Calculated properties

α-cristobalite SiO2(101) with 4.9 single silanols per nm², reaction O-Si(SiCl3)Cl(OH)* + H2O → O-Si(SiCl3)(OH)2* + HCl (co-reactant's ligand exchange; following O-H* + Si2Cl6 → O-Si(SiCl3)Cl2* + HCl and then O-Si(SiCl3)Cl2* + H2O → O-Si(SiCl3)Cl(OH)* + HCl; the grafted Si is bonded to one O of the surface; SiCl3 = trichlorosilyl), 1.63 nm² cell
functional: rev-vdW-DF2//r2SCAN+rVV10
remark: r2SCAN+rVV10 missed its lab check on barriers; a higher saddle may lie on the way; a lower path may exist
transition-state energy above the adsorbed reactants: 1.17 eV
ΔE‡ relative to separated reactants: 0.44 eV
reverse activation barrier E<sub>a</sub>,r with respect to the adsorbed products: 0.84 eV

anatase (titanium dioxide), titanium vacancy defect, net spin 0 μB at charge -2 and 1 μB at charge -3, in a metastable form at charge -2
functional: DFT-HSE06
remark: one charge is never the lowest (negative U)
ΔQ in the one-dimensional configuration coordinate diagram (-2/-3): 5.26 amu^½ Å
maximum displacement of any atom between the q = -2 and q = -3 geometries: 1.08 Å

an O vacancy with added H near the interface of SiO2 on the polar faces of GaN, 1.4 Å into the amorphous SiO2 from interface 2, the N face, (000-1), of GaN against SiO2
functional: DFT-HSE06
remark: one site in one model; shallow levels aren't counted; the passivant doesn't stay bonded at the defect; a nearby site is lower; a lower state of another sort isn't counted; includes a wider rearrangement of the stack
equilibrium charge state with E<sub>F</sub> = E<sub>VBM</sub> of GaN: 3 e
q (E<sub>F</sub> at GaN CBM): 1 e

otherwise H-passivated (111) surface of Si, band of the antisymmetric Si-H stretch of SiH2 bonded to Cl and Si (one mode per cell) at the reacting site after the step SiH2Cl2(g) → SiH2Cl* + Cl* (at two neighbouring top atoms (bare Si and bare Si)), 1.2 nm² cell
functional: DFT-PBEsol
remark: the product may have lower forms
bond length averaged over the stretching bonds: 1.497 Å